{"compound": "OH-terminated α-cristobalite SiO2(101) with 4.9 single Si-OH groups per nm²", "system": "band of the bend of OH bonded to Si (mixed with the Si-O stretch of OH bonded to Si; motion of the slab's own bonds; 3 modes per cell) at the reacting site after the step O-SiMe3* + AlMe3 → O-AlMe2* + SiMe4 (earlier: SiMe3(NMe2) binds at O-H and loses NMe2 as HNMe2), 1.6 nm² per periodic cell", "method": "DFT (PBEsol)", "remark": "not checked against measurements; the product may have lower forms; rough, from few k-points", "infrared intensity (per cell, summed over both in-plane directions) [km/mol]": 410}